Simulation summary

Q: What does optB86b-vdW give for the (11-20) surface of Sn3SSeTe in P3m1 (8.5 Å film) (remark: doubtful: it includes the strain energy of another functional's geometry)?
A: The surface formation energy is 0.41 J/m^2.